Simulation summary

At the r2SCAN level, Zn8Zr3Y (space group P3m1, no. 156) shows a nearest-neighbour Zn–Zn distance of 2.58 Å, a distance between the nearest zirconium and zinc atoms of 2.98 Å and a distance between the nearest yttrium and zinc atoms of 3.09 Å.
At the r2SCAN level, Al9YCa2 (space group R-3m, no. 166) shows a nearest-neighbour Al–Al distance of 2.68 Å, a distance between the nearest calcium and aluminum atoms of 3.22 Å and a distance between the nearest yttrium and aluminum atoms of 3.22 Å.
At the r2SCAN level, NdCoAl4 (space group Pmma) shows a distance between the nearest cobalt and aluminum atoms of 2.28 Å and a distance between the nearest neodymium and cobalt atoms of 2.97 Å.
At the r2SCAN level, Ni2PdSn4 (space group R-3m) shows a distance between the nearest nickel and tin atoms of 2.57 Å and a distance between the nearest nickel and palladium atoms of 2.65 Å.
At the r2SCAN level, V4P2N (space group Pbam, no. 55) shows a distance between the nearest vanadium and nitrogen atoms of 1.96 Å and a distance between the nearest vanadium and phosphorus atoms of 2.37 Å.
At the r2SCAN level, Zn2Ca5 (space group C2/c, no. 15) shows a distance between the nearest calcium and zinc atoms of 3.05 Å.
According to r2SCAN+rVV10, Bi8AgBa4 (space group Pmm2, no. 25) has a distance between the nearest silver and bismuth atoms of 2.79 Å, a nearest-neighbour Bi–Bi distance of 3.12 Å, a distance between the nearest barium and bismuth atoms of 3.53 Å and a distance between the nearest barium and silver atoms of 3.76 Å.
According to r2SCAN, RuAg2CaF8 (space group P2/m, no. 10) has a distance between the nearest ruthenium and fluorine atoms of 1.89 Å, a distance between the nearest calcium and fluorine atoms of 2.21 Å and a distance between the nearest silver and fluorine atoms of 2.33 Å.
According to r2SCAN, SrYAgSe2S (space group Cmcm) has a distance between the nearest silver and sulfur atoms of 2.54 Å, a distance between the nearest silver and selenium atoms of 2.60 Å, a distance between the nearest yttrium and sulfur atoms of 2.84 Å and a distance between the nearest strontium and sulfur atoms of 3.02 Å.
At the r2SCAN+rVV10 level, TiPdSe2 (space group P21/c, no. 14) shows a distance between the nearest titanium and selenium atoms of 2.46 Å and a distance between the nearest palladium and selenium atoms of 2.47 Å.
At the r2SCAN+rVV10 level, Bi4Mg3Ba2 (space group Cmce, no. 64) shows a distance between the nearest magnesium and bismuth atoms of 2.93 Å and a distance between the nearest barium and bismuth atoms of 3.56 Å.
According to r2SCAN+rVV10, C9H4N2O4Pb (space group P21/c, no. 14) has a distance between the nearest nitrogen and hydrogen atoms of 1.04 Å, a distance between the nearest carbon and hydrogen atoms of 1.08 Å, a distance between the nearest carbon and oxygen atoms of 1.25 Å, a distance between the nearest carbon and nitrogen atoms of 1.32 Å, a nearest-neighbour C–C distance of 1.39 Å and a distance between the nearest lead and nitrogen atoms of 2.44 Å.